Compound & Space group & Case & Theory & Remark & Calculated bandgap energy [eV] & experiment \\
\hline
LaZn$_{4}$Pd & F$\bar{4}$3m, No. 216 & - & DFT (LDA) & - & 0.00 & - \\
Zn$_{5}$Se$_{3}$Te$_{2}$ & R3m, No. 160 & - & HSEsol+SOC & - & 1.11 & - \\
RbCd$_{4}$P$_{2}$Sb & R$\bar{3}$m, No. 166 & on the lattice of RbCd4P2As & DFT (r2SCAN) & - & 0.28 & - \\
CaSe3 & Aea2 & on the lattice of CaS3 & ωB97X & doubtful & 5.31 & - \\
MoPtGe & P2$_{1}$/m, No. 11 & - & hybrid DFT (HSE06) & - & 0.00 & - \\
kesterite Ag$_{2}$ZnSiS$_{4}$ & - & - & HISS & - & 3.43 & Ag2ZnSiS4 (monoclinic, Pc): band gap 3.28 eV (direct) \\
SnHfO$_{3}$ & R3m, No. 160 & -1.5% biaxial strain in the (0001) plane & DD-r2SCANH & - & 4.37 & - \\
alpha-bismuth sesquioxide & P2$_{1}$/c, No. 14 & at 15 GPa & DFT (LDA) & - & 1.86 & Bi2O3 (α, monoclinic, P21/c) at ambient pressure: band gap 2.8 eV \\
weberite-type La$_{3}$TaO$_{7}$ & - & - & r2SCAN+D3(BJ)+SOC & - & 3.94 & band gap 4.6 eV (orthorhombic weberite) \\
Ag$_{3}$SbTe$_{4}$ & I$\bar{4}$2m, No. 121 & - & AM05 & - & 0.00 & - \\
MgSrAu$_{2}$Zn$_{2}$ & P$\bar{3}$m1, No. 164 & - & DFT (LDA) & - & 0.00 & - \\
Al$_{4}$P$_{3}$As & P$\bar{4}$m2, No. 115 & - & hybrid DFT (HSE06) & - & 2.08 & - \\
BaSr2Ca2O5 & C2/m & - & WC & - & 2.88 & - \\
Mn2InGa & P4/mmm & - & PBEsol+SOC & - & 0.00 & - \\
Rh3In4 & Cmmm & - & WC & - & 0.00 & - \\
YNiSb & F-43m & - & DFT (PBEsol) & - & 0.29 & - \\